| Crystal | System | Theory | Remark | Result |
|---|---|---|---|---|
| near-interface V_O–F complex for SiO2 on polar-face 4H-SiC | in a-SiO2 5.0 Å from interface 1, the Si-face 4H-SiC(0001)/a-SiO2 interface | HSE06 | one site in one model; not checked against measurements | passivation energy (negative if exothermic) relative to molecular F2, for EF at the 4H-SiC mid-gap -4.50 eV; energy of passivation by HF with release of 1/2 H2 (exothermic if negative), Fermi level at mid-gap of 4H-SiC -1.59 eV |
| N vacancy plus F close to the interface between Si3N4 and a polar face of GaN | depth 1.5 Å in a-Si3N4 from interface 1 with the Ga face (0001) of GaN | HSE06 | one site in one model; the defect moves or rebonds away from this site; not checked against measurements | E_pass (vs. F2 molecules, EF at GaN midgap, exothermic if negative) -3.99 eV; passivation reaction energy (negative if exothermic) from HF, releasing 1/2 H2, Fermi level at mid-gap of GaN -1.08 eV |
| V_O with 2 added F near the a-La2O3/a-SiO2 interface | 1.8 Å from interface 1 on the amorphous La2O3 side | HSE06 | one site in one model; the defect moves or rebonds away from this site; a lower structure may be missing; includes a wider rearrangement of the stack; not checked against measurements | E_reaction (passivation, F2 reservoir) at EF = E_midgap of amorphous La2O3, negative for exothermic -8.49 eV; passivation energy from 2 HF with H2 as by-product, negative when exothermic, Fermi level mid-gap in amorphous La2O3 -2.68 eV |
| V_O + F near the interface of m-HfO2(001) on amorphous SiO2 | 2.0 Å from interface 1 on the amorphous SiO2 side | r2SCAN | one site in one model; not checked against measurements | passivation reaction energy (negative if exothermic) exchanging atoms with F2 molecules (Fermi level at mid-gap of monoclinic HfO2) -5.07 eV; passivation reaction energy (negative if exothermic) from HF, releasing 1/2 H2 (Fermi level at mid-gap of monoclinic HfO2) -2.25 eV |